Calculated properties

Compound	Case	Method	Remark	O K-edge onset energy (σ = 0.25 Mb) [eV]	Intensity-weighted mean energy of the O K-edge absorption (528–548 eV) [eV]	O K-edge XANES peak energy (peak 1 of 4) [eV]	E_peak (O K-edge XAS, 2nd of 4 peaks) [eV]	O K-edge photoabsorption peak location (no. 3 of 4) [eV]	Oxygen K-edge absorption peak energy (4th of 4 peaks) [eV]
amorphous InGaZnO4 (cooled at 270 K/ps)	O atom (neighbours Ga at 1.82 Å (which has 4 O), In at 2.14 Å (5 O), In at 2.20 Å (6 O)), defect-free, quenched sample 4, 1 eV broadening, energy scale calibrated to ZnO's measured peak	LAK with a full core hole on r²SCAN geometries	such values missed their lab check; a learned potential made the glass	531.58	538.51	533.7	535.7	538.8	547.0